Formula; Space group; Case; Functional; Remark; Result
TiMoSe2Te2; P-6m2; -; rVV10; -; lowest zone-centre optic mode frequency (negative when imaginary) 20.17 cm^-1
Rh2CuGa; Fm-3m; -; PBEsol; without LO-TO splitting; maximum zone-center phonon frequency (no LO-TO splitting) 238 cm^-1
Nb4N5; I4/m; -0.8% biaxial strain in the (001) plane; PBEsol; -; "N(E) within ~0.2 eV of EF 0.202 states/eV per atom; ΔE vs. the undeformed cell 2.880 meV/atom; average in-plane stress (tensile positive) -5.428 GPa"
TlRhF6; R-3; -; PBEsol; -; "Hill shear modulus 19.49 GPa; VRH-averaged elastic modulus E 49.37 GPa; elastic stiffness constant C11 53.52 GPa; elastic stiffness constant C12 12.51 GPa; elastic stiffness constant C13 33.62 GPa"
Pt2CuZn; Pmmm; -; r2SCAN+SOC; -; "N(E) within ~0.2 eV of EF 0.353 states/eV per atom; Fermi velocity averaged over the Fermi surface 6.865 10⁵ m/s"
Hg2GeSiAs4; I-4; -1% uniaxial strain along [001]; PBEsol+D3; -; "ΔE vs. the undeformed cell 0.356 meV/atom; applied uniaxial stress (σ > 0 for tension) -0.447 GPa"
BaMg2Cu2; I4/mmm; -0.75% uniaxial strain along [001]; r²SCAN; -; V/N 24 Å^3/atom
BaZnCd3; I4mm; on the lattice of BaZnIn3; PBEsol; -; lowest zone-centre optic mode frequency (negative when imaginary) 49.59 cm^-1
InBi; F-43m; -; r²SCAN; -; "lattice constant a 6.758 Å; crystallographic density Dx 6.968 g cm⁻³; average nearest-neighbor distance 2.926 Å; average nearest-neighbor distance around Bi (CN = 4) 2.926 Å"
ordered HgS0.5Se0.5; Pmc21; -; r²SCAN; -; lowest zone-centre optic mode frequency (negative when imaginary) 16.10 cm^-1
Y2InP; R-3m; -; LAK; -; "N(E) within ~0.2 eV of EF 0.417 states/eV per atom; Fermi velocity averaged over the Fermi surface 5.841 10⁵ m/s"
La5YAu4Cd2; I4mm; -; HSE06; -; V/N 28 Å^3/atom
B4P3Sb; Amm2; +1.5% uniaxial strain along [100], other dimensions held; PBEsol; -; "ΔE vs. the undeformed cell 2.947 meV/atom; applied uniaxial stress (σ > 0 for tension) 4.804 GPa"
Al4ZrSiO10; Amm2; -; MACE-MPA-0+D3(BJ) (machine-learned potential); -; bulk modulus K 191 GPa
ordered In1.5Ga0.5S2Te; Cm; -; PBEsol+D3(BJ); doubtful: it includes the strain energy of another functional's geometry; E_form -0.4 eV/atom
AgZnPO4; I-4; -; r²SCAN; without LO-TO splitting; maximum zone-center phonon frequency (no LO-TO splitting) 1004 cm^-1
luzonite-type InGa3P4; P-43m; -; LDA; doubtful: it includes the strain energy of another functional's geometry; excess enthalpy over a mechanical mixture of F-43m InP and F-43m GaP 21.94 meV/atom
LiLu2RuO6; P21/c; -2.4% uniaxial strain along [010]; HSE06; -; total magnetic moment per atom 0.3 Bohr magnetons per atom
AgCu3O2; P2; -; HSE06; -; calculated Eg (direct) 1.713 eV
Ta3Ti3N4; P4mm; -; HSE06; doubtful: it includes the strain energy of another functional's geometry; E_form -1.2 eV/atom
Hg2SiGeTe2; Pm; -; N12-SX; -; calculated band gap 0.0 eV
LiHgBiF6; P3; -0.5% uniaxial strain along [0001]; mBJ; -; calculated band gap 5.2 eV
ZrRu2Si2; I4/mmm; -; PET-OMat-S (machine-learned potential); -; lowest zone-centre optic mode frequency (negative when imaginary) 100.1 cm^-1
Ba2Cu2CoO2Se2; I4/mmm; -; SCAN+rVV10; -; "N(E) within ~0.2 eV of EF 0.249 states/eV per atom; spin polarization near EF -71.15 %; largest on-site spin moment 2.487 μ_B"